Computed values

| Compound | Symmetry | Theory | Magnetic moment [μB per atom] |
|---|---|---|---|
| CsAu3 | Pmmm | DFT-r2SCAN | 0.0 |
| Tl₄ZnBr₂Cl₄ | No. 31 | r2SCAN+rVV10 | 0.0 |
| Tl3Ag2Te6 | I4/mmm | r2SCAN+rVV10 | 0.0 |
| Ag₃TeI | No. 59 | r2SCAN+rVV10 | 0.0 |
| Y2W3O12 | C2/c | r2SCAN+rVV10 | 0.0 |
| Li2ThAs2 | P-3m1 | HSE06+D3 | 0.0 |
| PbPo | No. 225 | r2SCAN+rVV10 | 0.0 |
| NaZrIn₂ | No. 123 | DFT-PBE | 0.0 |
| Al₄CrO₅(OH)₅ | No. 11 | r2SCAN+rVV10 | 0.0 |
| Ca2Mg2Cd | I4/mmm | DFT-r2SCAN | 0.0 |
| K₂PdI₄ | No. 123 | DFT-r2SCAN | 0.0 |
| SnTaO3F | Cc | DFT-r2SCAN | 0.0 |
| K₂PdH₅ | No. 123 | r2SCAN+rVV10 | 0.0 |
| HfCo₂B₂ | No. 139 | DFT-r2SCAN | 0.0 |
| Tl₂InTe₂Se₂ | No. 115 | r2SCAN+rVV10 | 0.0 |
| KSrP | No. 129 | r2SCAN+rVV10 | 0.0 |